Calculated properties

AlBAs₂ (R3m, No. 160), +3% uniaxial strain along [0001] by PBE0@PBE → calculated band gap 1.43 eV
Fe₃Ni₂ (Immm, No. 71) by DFT-PBE → density of states within about 0.2 eV of the Fermi level 0.860 states/eV per atom, spin polarisation near the Fermi level -55.29 %, largest spin moment on one atom 2.639 μB; vs experiment: Fe0.6Ni0.4 (alloy, Fm-3m): ordered moment 2.44 μB (polycrystal, for Fe, 298 K, disordered, neutron scattering)
BiGaO₂Te (I4mm, No. 107) by SevenNet-l3i5 (machine-learned potential) → volume 18.0 Å³/atom
B2 MgAg (Pm3̄m, No. 221), +1.5% biaxial strain in the (111) plane, other dimensions held by EAM (force field) → lowest optical phonon at the zone centre (negative if imaginary) 217.0 cm⁻¹
SnPbSi₆ (R3m, No. 160), on the lattice of SnGeSi6 by GFN1-xTB (tight binding) (remark: without LO-TO splitting) → top optical phonon 469 cm-1
Ge₅SiN₈ (R3̄m, No. 166), +2% biaxial strain in the (0001) plane by DFT-PBEsol → calculated band gap 1.87 eV
Ga₂AsSb (R3m, No. 160), on the lattice of In2AsSb by r2SCAN+D3(BJ) (remark: doubtful) → density of states within about 0.2 eV of the Fermi level 0.055 states/eV per atom
barium germanate (BaGeO₃) (Amm2, No. 38) by DFT-PBE → volume 15.1 Å³/atom